DFT results

We ran r²SCAN on the V_C–P_Si complex in 4H-carborundum (4H polytype, charge state +2, C_3v symmetry) and found that its mean distance from P to 3 C neighbours (for the defect's P) is 1.818 Å and its net spin moment is 1 μB.